DFT results

Compound & Space group & Case & Method & Remark & Magnetic moment [μB per atom] \\
\hline
Co2Ni7 & P-31m & (11-20) surface, 6.4 Å film & LDA & - & 0.90 \\
CrPt3 & P63/mmc & (0001) surface, 11.2 Å film & r2SCAN & - & 0.79 \\
monoclinic NaNiO2 & - & (100) surface plane, 10.0 Å film & r2SCAN & - & 0.25 \\
monoclinic NbMoAl6 & C2/m, #12 & (010) surface plane, 5.8 Å film & HSE06 & - & 0.02 \\
rhombohedral Mn3Co2Te6 & R-3, #148 & - & r2SCAN & - & 1.38 \\
HfCrN & P4/nmm & (100) surface, 4.6 Å film & HSE06 & doubtful & 0.56 \\
orthorhombic V2HfMoO8 & Cmm2, #35 & - & PBEsol & - & 0.19 \\
orthorhombic In2CrTeO8 & Cmmm, #65 & - & MS0 & - & 0.17 \\
rhombohedral AuCoO2 & R-3m, #166 & (11-20) surface plane, 12.9 Å film & PBEsol & - & 0.12 \\
tetragonal Cs2VF4 & I4/mmm, #139 & (100) surface plane, 4.2 Å film & r2SCAN+D3(BJ)-ATM & not the ground state & 0.43 \\
monoclinic Fe3Pd3PtNi2 & Cm, #8 & - & r2SCAN & - & 1.38 \\
tetragonal TbAgTe2 & P-421m, #113 & - & PBEsol+SOC & not the ground state & 1.48 \\
tetragonal Cr3Ru & P4/mmm, #123 & (110) surface plane, 6.0 Å film & r2SCAN+rVV10 & doubtful: the run may have ended in a false, metastable or unconverged electronic or spin state & 1.87 \\
tetragonal TmPd2Si2 & I4/mmm, #139 & - & HSE06 & - & 0.25 \\
rhombohedral PdNi6 & R-3m, #166 & (11-20) surface plane, 6.3 Å film & r2SCAN & - & 0.72 \\
monoclinic Fe7Ga3 & C2/m, #12 & (110) surface plane, 10.5 Å film & HSE06 & - & 1.99 \\
tetragonal Fe5Co3 & I4/mmm, #139 & - & PBEsol+SOC & - & 2.29 \\
tetragonal Ir5Co4 & I4/mmm, #139 & (100) surface plane, 7.8 Å film & optB88-vdW & not the ground state & 0.79 \\
BaEuH2Cl2 & Imma & - & PBEsol & - & 1.17 \\
hexagonal HfFe6Sn6 & P6/mmm, #191 & (10-11) surface plane, 4.1 Å film & r2SCAN & not the ground state & 1.35 \\
orthorhombic MnPt2Zn8 & Immm, #71 & (010) surface plane, 10.5 Å film & r2SCAN & not the ground state & 0.35 \\
Cu4MnTeSe3 & Cm & - & PBEsol & - & 0.33 \\
tetragonal NpPd2Ge2 & I4/mmm, #139 & - & mBEEF & - & 0.80 \\
tetragonal FeNi6Ga & P4/mmm, #123 & - & r2SCAN & - & 0.78 \\